RuIr3 (Pm-3m), (111) surface, 8.8 Å film; r²SCAN (remark: doubtful); DOS within ~0.2 eV of EF 1.071 states/eV per atom
LaGaAl3 (I4mm), (100) surface, 6.4 Å film; r²SCAN+rVV10+SOC; DOS within ~0.2 eV of EF 0.273 states/eV per atom
tetragonal Ni₄Zn (I4/m); LDA; DOS within ~0.2 eV of EF 1.348 states/eV per atom; spin polarization near the Fermi level -48.78 %; maximum atom-resolved spin moment 0.278 μ_B
WMnFeAl (F-43m); r²SCAN; DOS within ~0.2 eV of EF 0.142 states/eV per atom; polycrystalline shear modulus in the Voigt-Reuss-Hill approximation 164.9 GPa; polycrystalline Young's modulus (Hill) 409.7 GPa; C11 477.8 GPa; C12 158.6 GPa; C44 168.5 GPa
orthorhombic CoMo₃Ni₂Si₃(010) surface (Imm2), 8.1 Å thick film; LDA; DOS within ~0.2 eV of EF 0.648 states/eV per atom
orthorhombic AsNiSb(110) surface (Pmn2₁), 8.9 Å thick film; SCAN+rVV10; DOS within ~0.2 eV of EF 0.220 states/eV per atom
hexagonal AlAu(0001) surface (P6₃/mcm), 7.1 Å thick film; GGA-PBEsol (remark: doubtful); DOS within ~0.2 eV of EF 0.384 states/eV per atom
Ca3YHf2As6 (C2/m), (010) surface, 17.8 Å film; HSEsol; DOS within ~0.2 eV of EF 0.269 states/eV per atom
orthorhombic Al₆NbTi₅(001) surface (Immm), 5.9 Å thick film; GGA-PBEsol; DOS within ~0.2 eV of EF 1.026 states/eV per atom
Sc4PtNi3 (R-3m), (11-20) surface, 4.5 Å film; HSE12s (remark: doubtful); DOS within ~0.2 eV of EF 0.727 states/eV per atom
tetragonal InRu₄Sc₅(101) surface (P4/mmm), 6.3 Å thick film; r²SCAN+rVV10 (remark: doubtful); DOS within ~0.2 eV of EF 0.697 states/eV per atom
tetragonal InLaMg₂Si(100) surface (I4mm), 6.6 Å thick film; r²SCAN (remark: doubtful); DOS within ~0.2 eV of EF 0.693 states/eV per atom
tetragonal NpPd₂Si₂ (I4/mmm); HSE (remark: not the ground state); DOS within ~0.2 eV of EF 0.515 states/eV per atom; spin polarization near the Fermi level -10.15 %; maximum atom-resolved spin moment 3.700 μ_B
rhombohedral InPt₄Sc₃(101̄0) surface (R3̄m), 5.3 Å thick film; GGA-PBEsol; DOS within ~0.2 eV of EF 0.600 states/eV per atom
orthorhombic Au₅Ca₆Pd(010) surface (Cmmm), 22.6 Å thick film; LDA; DOS within ~0.2 eV of EF 0.657 states/eV per atom
tetragonal BiHf₂SbTi₂(100) surface (I4mm), 7.9 Å thick film; vdW-DF3-opt1; DOS within ~0.2 eV of EF 1.263 states/eV per atom
SrNiGe2 (Cmcm), (001) surface, 8.3 Å film; GGA-PBEsol; DOS within ~0.2 eV of EF 0.648 states/eV per atom
BaCoSi2 (Pmmn), (100) surface, 5.8 Å film; vdW-DF3-opt1; DOS within ~0.2 eV of EF 0.810 states/eV per atom
Al₅CuRu₄, (110) film, parent-cubic {310} orientation, thickness of about 9 Å, with replacement of the outermost ruthenium by nickel; GGA-PBEsol; DOS within ~0.2 eV of EF 0.511 states/eV per atom
PdNb2Te6 (C2/m); r²SCAN+D3(BJ)-ATM; DOS within ~0.2 eV of EF 0.282 states/eV per atom
Rh4Pd (Immm), (001) surface, 6.7 Å film; HSE; DOS within ~0.2 eV of EF 1.194 states/eV per atom
orthorhombic BRh₂Zn(110) surface (Cmcm), 5.6 Å thick film; HSE; DOS within ~0.2 eV of EF 0.298 states/eV per atom
rhombohedral Ge₂Ru₃V₂(112̄0) surface (R3m), 8.3 Å thick film; r²SCAN+SOC; DOS within ~0.2 eV of EF 0.553 states/eV per atom
tetragonal ordered In₀.₅Ga₀.₅As₀.₅Sb₀.₅ (P4mm); TM; DOS within ~0.2 eV of EF 0.369 states/eV per atom; Fermi-surface average of vF 8.117 10⁵ m/s
tetragonal GaLa₂Pd(110) surface (P4/mmm), 12.9 Å thick film; GGA-PBEsol; DOS within ~0.2 eV of EF 0.834 states/eV per atom
monoclinic CSi₃Sn₂ (Cm); GGA-PBEsol; DOS within ~0.2 eV of EF 0.097 states/eV per atom; polycrystalline shear modulus in the Voigt-Reuss-Hill approximation 51.24 GPa; polycrystalline Young's modulus (Hill) 128.7 GPa; Voigt-Reuss-Hill Poisson ratio ν_VRH 0.256; polycrystalline longitudinal elastic wave velocity vl 5.835 km s⁻¹; aggregate shear-wave velocity VS 3.341 km s⁻¹
SrScIn, (100) film, about 7 Å thick (on the ordered crystal's own axes); GGA-PBEsol; DOS within ~0.2 eV of EF 1.115 states/eV per atom
rhombohedral Ag₂AuSr(112̄0) surface (R3m), 9.3 Å thick film; MS0; DOS within ~0.2 eV of EF 0.375 states/eV per atom
orthorhombic NbPTa₂(010) surface (Cmcm), 14.4 Å thick film; r²SCAN; DOS within ~0.2 eV of EF 0.643 states/eV per atom
monoclinic Ru₂V₅(100) surface (C2/m), 13.9 Å thick film; HISS; DOS within ~0.2 eV of EF 0.506 states/eV per atom
orthorhombic As₃Fe₂Ti₄(010) surface (Amm2), 11.1 Å thick film; r²SCAN+rVV10 (remark: doubtful); DOS within ~0.2 eV of EF 0.511 states/eV per atom; spin polarization near the Fermi level -28.10 %; maximum atom-resolved spin moment 3.029 μ_B
tetragonal CoCu₃Ti₄(100) surface (I4mm), 6.4 Å thick film; HSE; DOS within ~0.2 eV of EF 0.489 states/eV per atom